Computed values

At the PBEsol level, a charge-neutral 180° domain wall in single-layer PbGeS2 of the SnS type, Ge and S above and Pb and S below (started on a row with a lower metal, two walls per 10 cells) (remark: not checked against measurements; the wall may be at a saddle, and functionals differ widely) shows a domain-wall energy per unit length (negative when stripes are favoured) of 42.03 meV/Å, a wall width w from the largest gradient between rows of 4.0 Å and a maximum polar displacement between domain walls normalized to the single-domain value of 1.01.

According to r2SCAN+rVV10, an uncharged 180° domain wall in an SnS-type monolayer of Pb2SSe (Pb and S above, Pb and Se below) (started on a row with a lower metal, two walls per 10 cells) (remark: not checked against measurements; the walls overlap; the wall may be at a saddle, and functionals differ widely) has a domain-wall energy per unit length (negative when stripes are favoured) of 2.89 meV/Å and a maximum polar displacement between domain walls normalized to the single-domain value of 0.87.